Computed values

| crystal | symmetry | system | theory | result |
|---|---|---|---|---|
| LaPdGe2Si(100) | I4mm, no. 107 | film thickness 6.7 Å | r2SCAN+D3(BJ)-ATM | average DOS within approximately ±0.2 eV of the Fermi level 0.573 states/eV per atom |
| CeRuAsO(100) | P4/nmm, no. 129 | film thickness 12.2 Å | DFT-PBEsol | average DOS within approximately ±0.2 eV of the Fermi level 1.542 states/eV per atom; spin polarization around the Fermi energy 65.10 %; max. atomic spin moment ms 0.512 μB |